According to r²SCAN+rVV10, monoclinic Ga2 Mg2 N5 P1 (space group No. 8) has a calculated band gap of 2.28 eV.

At the hybrid DFT (HSE06) level, monoclinic O6 Ti1 Zr2 (space group No. 15) shows a calculated band gap of 4.66 eV.

At the r²SCAN+rVV10 level, InAlSnO5 (space group P2/m) shows a calculated band gap of 2.21 eV.

According to GW (G0W0@r²SCAN), cubic S6 Sc1 Tm3 (space group No. 206) (start: r²SCAN) (remark: 4f levels left out) has a calculated band gap of 3.69 eV.

At the DFT (r2SCAN) level, tetragonal Al1 Cu10 Ga5 In4 S20 (space group No. 82) shows a calculated band gap of 0.94 eV.

According to PBE0, HfSiO4 (space group I41/amd) has a calculated band gap of 8.02 eV. When HfSiO4 (amorphous) is measured, the band gap is 6.0 eV.

At the DFT (r2SCAN) level, rhombohedral Ir1 Ni3 O6 (space group No. 146) shows a calculated band gap of 0.00 eV.

According to DFT (r2SCAN), monoclinic N5 Ti3 V2 (space group No. 13) has a calculated band gap of 0.00 eV.

According to DFT (r2SCAN), orthorhombic B2 Fe1 Mn1 (space group No. 38) has a calculated band gap of 0.00 eV.

At the hybrid DFT (HSE06) level, orthorhombic Ca1 H6 Sr2 (space group No. 62) shows a calculated band gap of 4.08 eV.

At the DFT (r2SCAN) level, orthorhombic Fe1 P1 Zr1 (space group No. 62) shows a calculated band gap of 0.00 eV.

At the hybrid DFT (HSE06) level, orthorhombic Al1 B3 Co1 H1 O8 (space group No. 42) shows a calculated band gap of 4.51 eV.

At the DFT (r2SCAN) level, tetragonal Al2 Fe1 Rh1 (space group No. 139) shows a calculated band gap of 0.00 eV.

According to DFT (r2SCAN), tetragonal Ga1 Si2 V1 (space group No. 129) has a calculated band gap of 0.00 eV.

According to DFT (r2SCAN), monoclinic Co1 Ge4 Pd3 (space group No. 6) has a calculated band gap of 0.00 eV.

At the hybrid DFT (HSE06) level, tetragonal Be1 Hg1 S2 (space group No. 122) shows a calculated band gap of 2.53 eV.